Simulation summary

Crystal, Space group, Functional, Median energy of optical transitions [eV]
tetragonal ordered Cs0.5K0.5CaAs, No. 99, HSE06+BSE, 3.565